DFT results

Formula  System  Functional  Remark  VBM depth below vacuum [eV]
hafnium sulfide HfS3  2D slab  PBE  -  6.13
PtZr2S3Se3  2D slab  r2SCAN  -  5.99
GeTe  2D slab  optB88-vdW  -  4.21
ordered SnPbS1.5Te0.5  2D slab  SCAN  doubtful  3.07
ZrSnS2Se2  sheet  HSE03  doubtful  6.36
BiSb3Te6  sheet  LDA  -  5.27
InSbSeTe2  sheet, +6% biaxial strain in its plane  revPBE  doubtful  5.67
In4Ga2Se5S  sheet  PBE+D3  doubtful  5.78
Na2H6SnO6  2D slab  r2SCAN  -  6.34
PtAsF  2D slab, uniaxial strain of +3% in the sheet plane, transverse to the shortest primitive vector  PBEsol  doubtful  6.03
ordered SnSe0.5Te0.5  2D slab, in-plane εxx = εyy = +1%  PBE  doubtful: the k-points may have missed a band edge, or a crossing of bands  4.33
CrSBr  2D slab  PW91  -  5.94
BiIn2SbTe6  sheet, +2% uniaxial strain along a shortest lattice vector, other dimensions held  HSEsol  doubtful: the step to a band edge, which was taken from another method's bands, may not hold here  5.58
hafnium sulfide HfS2  2D slab  LAK  -  6.96
hafnium titanium sulfide Hf2TiS6  2D slab  PBEsol  -  6.10
MnI2  sheet, on the lattice of MgI2  PBEsol  -  5.42
InGaS2  sheet, +1% uniaxial strain along a shortest lattice vector  PBE  -  6.29
ordered ScInSe0.5S1.5Te  2D slab  HSE06  doubtful  5.99
calcium magnesium bromide CaMg2Br6  2D slab  r2SCAN  -  7.76
ordered WSe1.5Te0.5  2D slab, uniaxial strain of +0.75% in the sheet plane, transverse to the shortest primitive vector  PBE  doubtful  5.18
W2Se3O  sheet  PBEsol  doubtful  4.60
GaTe  sheet, +6% biaxial strain in its plane  HSE06@PBE  -  5.55
HSnPO3  2D slab  LDA  -  6.28
ScAsSe2Te  2D slab, in the ScSbSe2Te lattice  HSE06  doubtful  5.25
GeBi2Te4  2D slab, in-plane εxx = εyy = +3%  HSE06@PBE  -  5.55
strontium bismuth telluride SrBi2Te4  2D slab  vdW-DF-C09  -  5.63
Bi3SbTe6  2D slab, in-plane εxx = εyy = +1.6%  HSE06@PBE  -  5.59
ordered HfS0.5Se1.5  2D slab  r2SCAN+rVV10  -  6.10
ZrHf2S2Se4  2D slab, uniaxial strain of +0.75% in the sheet plane, transverse to the shortest primitive vector  HSE06@PBE  -  6.27
In4Se3S  sheet, +2.4% biaxial strain in its plane  PBEsol  doubtful  5.83
ZrSSe  2D slab, in-plane εxx = εyy = +1.5%  optB88-vdW  -  6.18
aluminum phosphide AlP  2D slab  rSCAN  -  5.60